Simulation summary

Hf5Ti4N10 (space group P2/m, #10)
functional: r2SCAN meta-GGA
shear modulus: 163 GPa
Young's modulus: 405 GPa

Ga3AlO6 (space group R-3, #148)
functional: r2SCAN meta-GGA
shear modulus: 115 GPa
Young's modulus: 296 GPa

Fe4B (space group P-421c, #114)
functional: r2SCAN meta-GGA
shear modulus: 73 GPa
Young's modulus: 193 GPa
measured: Fe4B (amorphous): shear modulus = 64.9 GPa (293 K), Young's modulus = 168 GPa (298 K, metallic glass ribbon or wire)

Li2HfAl (space group F-43m, #216)
functional: r2SCAN meta-GGA
shear modulus: 32 GPa
Young's modulus: 80 GPa

Hf2Ta2N5 (space group C2/m, #12)
functional: r2SCAN meta-GGA
shear modulus: 162 GPa
Young's modulus: 405 GPa

Ba2Y2Ni4Ir3 (space group C2/m, #12)
functional: r2SCAN meta-GGA
shear modulus: 23 GPa
Young's modulus: 59 GPa

TiRu2Al2 (space group I4/mmm, #139)
functional: r2SCAN meta-GGA
shear modulus: 133 GPa
Young's modulus: 327 GPa

Co3Ni2Al4Si2 (space group Immm, #71)
functional: r2SCAN meta-GGA
shear modulus: 103 GPa
Young's modulus: 259 GPa

CrHfNb10Te16 (space group Pm, #6)
functional: r2SCAN meta-GGA
shear modulus: 34 GPa
Young's modulus: 84 GPa

Ir4Si3As2Te3 (space group C2, #5)
functional: r2SCAN+rVV10
shear modulus: 98 GPa
Young's modulus: 242 GPa

CaSi4O9 (space group P321)
functional: r2SCAN meta-GGA
shear modulus: 55 GPa
Young's modulus: 142 GPa

Cs2Sb3As3Te (space group P-1, #2)
functional: r2SCAN+rVV10
shear modulus: 4 GPa
Young's modulus: 10 GPa

Mg2CrN3 (space group P-1, #2)
functional: r2SCAN meta-GGA
shear modulus: 102 GPa
Young's modulus: 249 GPa

Y4Mg3Si2 (space group P2/m, #10)
functional: r2SCAN meta-GGA
shear modulus: 33 GPa
Young's modulus: 82 GPa

Ni2RuWRe2O11F (space group Amm2)
functional: r2SCAN meta-GGA
shear modulus: 90 GPa
Young's modulus: 235 GPa

AlTaO4 (aluminium tantalate) (space group C2/m, #12)
functional: r2SCAN+rVV10
shear modulus: 87 GPa
Young's modulus: 229 GPa